Simulation summary

r2SCAN+SOC gives AgHfPd2 (space group P4/mmm) a computed energy gap of 0.00 eV. DFT-r2SCAN predicts that Si-site Mo in sinoite (disilicon dinitride oxide) (1 in 24) (remark: doubtful: two programs disagree under PBEsol) has a maximum spin magnetic moment on a single atom of 1.058 μ_B. r2SCAN+rVV10 gives a neutral Ti vacancy in Rh2SiTi (space group I4/mmm) (32-atom cell) a density of states within about 0.4 eV of the Fermi energy of 0.341 states/eV per atom. HSE12s+SOC gives the CrB-type GeY (110) surface (space group Cmcm) (3.9 Å film) a work function of 2.71 eV. MACE-MPA-0 (machine-learned potential) predicts that MgPb3S3Se (space group Cm) (remark: without LO-TO splitting) has a top zone-centre optical mode of 231 cm⁻¹. rMS-RPBEl predicts that W substituting for Pt in L12 Fe3Pt (space group Pm-3m) (1 in 8) has a density of states within about 0.4 eV of the Fermi energy of 0.993 states/eV per atom, a spin polarization near the Fermi level of -48.44 %, a net spin magnetic moment per cell of 64 μ_B and a maximum spin magnetic moment on a single atom of 2.736 μ_B. DFT-HSE06 predicts that the (010) surface of Ag2CuZn3 (space group Cmmm) (12.6 Å film) has a computed energy gap of 0.00 eV. DFT-HSE06 gives the CoO6Pt2 (10-11) surface (space group P-31m) (12.0 Å film) a VBM depth below vacuum of 5.94 eV. DFT-r2SCAN gives Bi-site Sn in BiO6Pb2Sc (space group P21/c) (1 in 4) a lattice parameter along the a axis of 5.788 Å, a unit cell dimension b of 5.831 Å, a lattice parameter c of 10.05 Å, an average nearest-neighbor distance at the 6-coordinate dopant site of 2.079 Å and a change in average atomic volume of -1.244 %. HSE12 gives Cu-site Zn (next to 2 Cu and 10 Pt) in CuPt2 (space group C2/m) (25% Zn) a density of states within about 0.4 eV of the Fermi energy of 0.453 states/eV per atom. DFT-r2SCAN gives Al2AsIn2Sb3 (space group C2) a formation energy from the elements of -0.30 eV per atom. DFT-PBEsol predicts that the (10-10) surface of Hf3N (space group R-3c) (8.0 Å film) has a density of states within about 0.2 eV of the Fermi energy of 0.797 states/eV per atom.